Computed values

Within PBEsol, C on the N site in antiperovskite Sc3InN in Pm-3m (substituted fraction x = 1/8) is found to have a mean density of states in a window of roughly ±0.4 eV centred on EF of 0.430 states/eV per atom. Hf on the Ti site in cubic Ti3Si in Pm-3n (substituted fraction x = 1/24) was studied in rVV10, where its mean density of states in a window of roughly ±0.4 eV centred on EF equals 1.416 states/eV per atom. Within vdW-DF3-opt1, Ge substituting for Te (3-fold site) in SnSb2Te4 in R-3m (1 in 16) (remark: doubtful: it includes the strain energy of another functional's geometry) is found to have a ΔE_sub of 0.8 eV. A15 Nb3Pt in Pm-3n was studied in LAK, where its mean density of states in a window of roughly ±0.4 eV centred on EF equals 1.041 states/eV per atom. Within vdW-DF2, a hexagonal Sc3Rh2PdGa3(10-10) slab in P-62m (12.4 Å slab) is found to have a work function φ of 4.2 eV. Within HISS, the (10-11) surface of BaMg2Ag2Ga2 in R-3m (11.6 Å film) (remark: doubtful) is found to have a mean density of states in a window of roughly ±0.2 eV centred on EF of 0.328 states/eV per atom. Within PBEsol, tetragonal Sc8InS4 in I4/m is found to have a min. optical phonon freq. at Γ (imag. as negative) of 60.73 cm^-1. Within r2SCAN0, Bi2Sb2SeTe5 in C2/m is found to have a theoretical largest energy gap near the Fermi level of 0.934 eV and a theoretical E_gap (HOMO-LUMO) of 0.934 eV. Within PBEsol, monoclinic MgY2Ni9 in C2/m is found to have a lattice constant a of 8.393 Å, a b of 4.846 Å and a length of lattice vector c of 8.433 Å. Within LDA, a neutral In vacancy defect (4-fold site) in orthorhombic ScIn2S4 in Imma (28-atom cell, μi = μi(pure element)) (remark: doubtful: it includes the strain energy of another functional's geometry) is found to have an E_f of 0.2 eV. Within HSE06, orthorhombic In3AsSSe2 in Pmn21 is found to have a theoretical minimum vertical band gap of 1.034 eV and a harmonic mean of the directional hole effective masses of 1.127 mₑ. Within PET-OMAD-S (machine-learned potential), WGeAs in C2/m is found to have a mean atomic volume of 17 Å³ per atom. Zn substituting for Pd in NbPd2 in Immm (1 in 18) was studied in HSE06 (remark: doubtful: it includes the strain energy of another functional's geometry), where its ΔE_sub equals 0.3 eV. The (010) surface of CdZnO2 in Pna21 (3.4 Å film) was studied in HSE06, where its theoretical minimum vertical band gap equals 3.434 eV. Within HSE03, Al on the Si site in beta-Si3N4 in P63/m (substituted fraction x = 1/12) is found to have a theoretical largest energy gap near the Fermi level of 5.054 eV and a theoretical E_gap (HOMO-LUMO) of 0.000 eV. When undoped Si3N4 (amorphous) is measured, the band gap is 5.0 eV (298 K). Within HISS, rhombohedral Zr2Ni3Sn2 in R3m is found to have a mean density of states in a window of roughly ±0.2 eV centred on EF of 0.235 states/eV per atom. Within LDA, an orthorhombic CuGe2As3(100) slab in Imm2 (4.0 Å slab) is found to have an electron affinity of 4.4 eV. A (110) film of Nb8Pt (ca. 14 Å thick) was studied in HSE06, where its theoretical energy gap equals 0.0 eV. Within vdW-DF2, a neutral Au vacancy defect in tetragonal Ba2Au in I4/mmm (supercell size: 27 atoms) is found to have a mean density of states in a window of roughly ±0.4 eV centred on EF of 1.030 states/eV per atom. Sb on the S site (site 2 of 2) in orthorhombic SeS in P212121 (substituted fraction x = 1/16) was studied in MACE-MPA-0+D3(BJ) (machine-learned potential) (remark: doubtful: it relaxed to a cell whose proportions differ from the given one's by over 8%), where its ΔE_sub equals 0.2 eV. A neutral Sn vacancy (site 1 of 2) in MgSn3Zn2O6 in Pmm2 (24-atom cell) was studied in HSE06+D3, where its theoretical largest energy gap near the Fermi level equals 1.195 eV and its theoretical E_gap (HOMO-LUMO) equals 0.338 eV. Neutral interstitial Sb in tetragonal In7AsSb6 in I-4m2 (28-atom cell, μi = μi(pure element)) was studied in r²SCAN, where its E_f equals 2.7 eV. O on the N site (site 5 of 7) in tetragonal Sc4InGa2N7 in I4mm (O doping level: 7.14%) was studied in r²SCAN, where its theoretical largest energy gap near the Fermi level equals 0.948 eV and its theoretical E_gap (HOMO-LUMO) equals 0.000 eV. Within HSE06, a tetragonal Ba2O(100) slab in P4/nmm (10.1 Å slab) (remark: doubtful) is found to have a mean density of states in a window of roughly ±0.2 eV centred on EF of 0.663 states/eV per atom. Within HISS, a trigonal PbMn2Cl6(11-20) slab in P-31m (12.9 Å slab) is found to have a valence band maximum below the vacuum level of 7.9 eV. Within PET-OMAD-S (machine-learned potential), orthorhombic BaSrAu3 in Amm2 is found to have a mean atomic volume of 28 Å³ per atom. A sheet of monoclinic ZrSn2S2Se4 in Cm (2-layer-thick film) was studied in HSE06+D3 (remark: doubtful), where its electron affinity equals 5.5 eV. Within r²SCAN, orthorhombic MgZrNi2 in Amm2 is found to have a formation enthalpy of -0.2 eV/atom. Within r²SCAN, Sb on the Si site in orthorhombic TaIrSi in Pnma (substituted fraction x = 1/8) is found to have a mean density of states in a window of roughly ±0.4 eV centred on EF of 0.320 states/eV per atom. Within r²SCAN, a neutral Ta-on-Pt antisite defect (next to 6 Se) in a sheet of Pt3TaTeSe7 (supercell size: 36 atoms) is found to have a thickness t measured between outermost atomic centres of 3.659 Å, an average outward relaxation of the first-neighbor shell around the defect of 0.114 Å and a maximum atomic displacement in the host lattice of 0.803 Å. S on the P site in rhombohedral Rb2K2HgP2 in R-3m (substituted fraction x = 1/8) was studied in r²SCAN, where its lattice constant a equals 5.724 Å, its length of lattice vector c equals 28.05 Å, its average distance from the dopant atom to the nearest neighboring atom equals 2.434 Å and its change in average atomic volume equals -0.409 %. Pt substituting for Cu in CaCu2Si in P63/mmc (1 in 16) was studied in HSE06, where its mean density of states in a window of roughly ±0.4 eV centred on EF equals 0.269 states/eV per atom.